| Compound | System | Theory | Remark | E<sub>c</sub> − ε(1−/1+) [eV] |
|---|---|---|---|---|
| fluorine-on-oxygen substitutional defect in InGaZnO<sub>4</sub> (amorphous) | O site with d(O–Ga) = 1.83 Å and d(O–Zn) = 1.93, 1.96 Å in the defect-free cell | r2SCAN meta-GGA | a learned potential made the glass; not checked against measurements; one site in one model; the ion has left its site, so it's more like an interstitial near a neutral vacancy | -0.89 |